DFT results

clean (0001) surface of ruthenium, reaction [C6H17N2Si]* + HfI4 → I* + [C6H17N2Si]HfI3* at a full inhibitor layer of bis(dimethylamino)dimethylsilane (bound by SiMe2(NMe2)2 → SiC6H17N2* + ½ H2; 1.9 per nm²), 1.57 nm² cell | r²SCAN+rVV10 (remark: not checked against measurements) | ΔEr for forming the adsorbed products from the non-interacting reactants -1.32 eV
clean (110) surface of molybdenum, reaction Ru(EtCp)2 → C14H17Ru* + H* (by C-H scission; Ru(EtCp)2 = bis(ethylcyclopentadienyl)ruthenium) at a full inhibitor layer of (dimethylamino)trimethylsilane (bound by SiMe3(NMe2) → SiC5H14N* + ½ H2; 2.0 per nm²), less one molecule per cell,, 1.54 nm² cell | rev-vdW-DF2//r²SCAN+rVV10 (remark: not checked against measurements) | ΔEr for forming the adsorbed products from the non-interacting reactants -2.43 eV
amorphous SiO₂ with a methylated surface, used as a model of SiOCH, having 2.8 Si-CH₃ and 1.4 OH per square nanometer, reaction O-[C3H9Si]* + RuCpEt(CO)2 → O-Ru(C5H5)(CO)2* + [C3H9Si]Et (RuCpEt(CO)2 = dicarbonyl(cyclopentadienyl)(ethyl)ruthenium) at a full inhibitor layer of (dimethylamino)trimethylsilane (bound by SiMe3(NMe2) + H* → SiC3H9* + C2H7N; 0.7 per nm²), 1.45 nm² cell | r²SCAN+rVV10 (remark: not checked against measurements; a spectator ligand has slipped on or left its metal; one patch of a glass that a learned potential made; the slab may have a lower form) | ΔEr for forming the adsorbed products from the non-interacting reactants 1.75 eV | net reaction energy with reactants and products at infinite separation 2.50 eV
reaction RhO(cod)* → Rh(cod)* + O* on Rh(211), cod: 1,5-cyclooctadiene | r²SCAN+rVV10//rev-vdW-DF2 (remark: this method puts whole depositions too far uphill; the slab's lower magnetic state isn't used) | reaction energy E_rxn, non-interacting separate adsorbates -0.39 eV